A Cl atom (bonded to Si) of intact adsorbed Si(nPr)Cl3 on pristine ruthenium (0001) substrate (adsorbed at a surface density of 0.99 × 10¹⁴ per cm²) was studied in r2SCAN on r2SCAN+rVV10 geometries (remark: at best metastable, as a reacted form is lower), where its atoms-in-molecules (AIM) charge on Cl in the ground state equals -0.74 e.